DFT results

- cubic yttrium oxide, Sb incorporated on the Y sublattice, charge +1, spin 1/2, on the Y site with 6 O at a mean 2.28 Å, about C3 symmetry, nucleus: Sb with 6 O at 2.12 to 2.22 Å, part of the defect and with the most spin: DFT-HSE06 (remark: this charge is never the stable one; the isotropic part lacks core polarization) principal ¹²¹Sb hyperfine value (smallest in size) 15607 MHz, principal ¹²¹Sb hyperfine value (middle in size) 15607 MHz, principal ¹²¹Sb hyperfine value (largest in size) 15673 MHz